{"formula": "a-SiO2 (4.1 OH/nm²)", "case": "tetrakis(dimethylamido)zirconium adsorbed on a full inhibitor layer of acetic acid (bound by AcOH + OH* → C2H3O2* + H2O; 3.4 per nm²), less one molecule per cell,, 1.45 nm² cell", "xc": "optB88-vdW//r2SCAN+rVV10", "remark": "not checked against measurements; one patch of a glass that a learned potential made; the slab has a lower form", "molecular adsorption energy (negative if bound) [eV]": -1.20}
{"formula": "iPrOH adsorbed on bare Ir(111)", "case": "coverage 0.98 per nm², intact", "xc": "r2SCAN+rVV10", "shortest bond from adsorbate O to surface Ir [Å]": 2.23, "largest change in C-O bond length on adsorption [Å]": 0.037, "largest change in O-H bond length on adsorption [Å]": 0.010}
{"formula": "amorphous SiO2 with one OH group per six Si atoms (Si36O75H6 model)", "case": "reaction Si-O + H2 → Si-H + H-O of one molecule with one Si-O bond, at one 1.61 Å bond picked as typical, with the attacked Si bonded to 4 O, and the leaving O to 2 Si at an angle of 157° to the bond, before the molecule comes", "xc": "r2SCAN+rVV10", "remark": "the glass is a bond-switching model", "Bader charge of the attacked Si [e]": 3.28, "Bader charge of the leaving O [e]": -1.63}
{"formula": "the gas-phase reaction TeH(SiMe3) → TeH + SiMe3", "xc": "a collision-limit estimate on ωB97M(2)//PBE0-D3(BJ)", "remark": "not checked against measurements; spin-orbit coupling is treated only roughly", "log10 of an upper bound on the high-pressure rate constant in s⁻¹ (200 °C)": -14.9, "log10 of an upper bound on the high-pressure rate constant in s⁻¹ (300 °C)": -9.4, "log10 of an upper bound on the high-pressure rate constant in s⁻¹ (400 °C)": -5.5}
{"formula": "Pca2₁ HfO2 with 6.25% Ce on the cation sites", "case": "(111) film at -1% biaxial strain, one quasi-random Hf30Ce2O64 cell", "xc": "r2SCAN", "remark": "not checked against measurements", "lattice constant a [Å]": 5.240, "lattice constant b [Å]": 5.044, "lattice constant c [Å]": 5.078}
{"formula": "wurtzite-structure AlN with 4.17% of its cation sites occupied by Er", "case": "stress-free, one quasi-random Al46Er2N48 cell", "xc": "PBEsol", "static permittivity perpendicular to c (at fixed strain)": 8.55, "static permittivity along c (at fixed strain)": 10.21}
{"formula": "Ni3Sn-type MoRh3", "case": "r2SCAN structure", "xc": "r2SCAN", "ballistic conductance per area (across the (0001) plane) [×10¹⁵ S/m²]": 0.857, "ballistic conductance per area (across the (10-10) plane) [×10¹⁵ S/m²]": 0.751, "ballistic conductance per area (across the (11-20) plane) [×10¹⁵ S/m²]": 0.756, "ballistic conductance per area (across the (10-11) plane) [×10¹⁵ S/m²]": 0.882}
{"formula": "gas-phase dissociative ionization e⁻ + ZrCp(NMe2)2 → ZrCp(NMe2)⁺ (rearranged) + NMe2 + 2 e⁻", "xc": "ωB97M-V//ωB97X-D3(BJ)", "remark": "not checked against measurements", "thermochemical threshold energy at 0 K [eV]": 9.05}
{"formula": "bond scission of adsorbed CH2C(CH)OH that gives CH2C(CH)O* and H* on ruthenium (10-15)", "xc": "optB88-vdW//rev-vdW-DF2", "remark": "not checked against measurements", "reaction energy (each species adsorbed separately) [eV]": -0.76}
{"formula": "dissociative electron capture by gaseous CH2FCH=CH2 to yield CHFCHCH2 and H⁻", "case": "parent molecule: 3-fluoropropene", "xc": "r2SCAN-D4//ωB97X-D3(BJ)", "remark": "not checked against measurements", "thermochemical threshold energy at 0 K [eV]": 2.55}
{"formula": "the gas-phase dissociative electron attachment e⁻ + SnH3Ph → SnH3⁻ + Ph", "xc": "r2SCAN-D4//ωB97X-D3(BJ)", "remark": "not checked against measurements", "thermochemical threshold energy at 0 K [eV]": 1.16}
{"formula": "a-HfO2 (6.7 OH/nm²)", "case": "reaction HfCp2Cl2 → Hf(C5H5)2Cl* + Cl* (HfCp2Cl2 = dichlorobis(cyclopentadienyl)hafnium), 1.19 nm² cell, gas at 10 Pa", "xc": "transition-state theory on rev-vdW-DF2//r2SCAN+rVV10", "remark": "this method missed its lab check on sticking probabilities; a lower path may exist; one patch of a glass that a learned potential made", "log10 of the rate constant of the reaction from the adsorbed state in s⁻¹ (250 °C)": 5.0}
{"formula": "bare Cu(111)", "case": "reaction [C4H9S]* + Hf(OtBu)4 → OtBu* + [C4H9S]Hf(OtBu)3* (Hf(OtBu)4 = tetrakis(tert-butoxo)hafnium) at a full inhibitor layer of butanethiol (bound by BuSH → C4H9S* + ½ H2; 6.1 per nm²), less one molecule per cell,, 1.48 nm² cell", "xc": "rev-vdW-DF2//r2SCAN+rVV10", "remark": "not checked against measurements; a product has no bond to the surface, and might desorb; a surface atom is drawn up, over an unknown barrier; the separated products may be too high", "reaction energy (from the separated reactants to the separated products) [eV]": 3.98}
{"formula": "indium antimonide", "sg": "F-43m", "case": "(110) antiphase boundary, after sliding sideways from the ideal structure, under 2% compressive biaxial strain in the plane", "xc": "r2SCAN", "remark": "not checked against measurements", "fault energy [mJ/m²]": 238}
{"formula": "Cu2O(100) with bridging OH at an areal density of 5.6/nm², standing in for copper's native oxide", "case": "reaction O-H* + RuO4 → O-RuO3(OH)*, 1.43 nm² cell, gas at 10 Pa", "xc": "transition-state theory on rev-vdW-DF2//r2SCAN+rVV10", "remark": "this method missed its lab check on sticking probabilities; a lower path may exist; a structure isn't fully relaxed; its electronic state is in doubt; the path was followed in a higher electronic state", "log10 of the reverse rate constant in s⁻¹ (250 °C)": 8.3}
{"formula": "interstitial F in amorphous In-Ga-Zn oxide (In:Ga:Zn = 1:4:1)", "case": "at a site where it rests at charge -1 as a fluoride ion, with F bonded to Ga at 1.96 Å, Zn at 2.11 Å, Fermi level at the conduction band minimum, against ½F2", "xc": "HISS", "remark": "a learned potential made the glass; not checked against measurements; one site in one model", "formation energy (charge -1) [eV]": -3.69}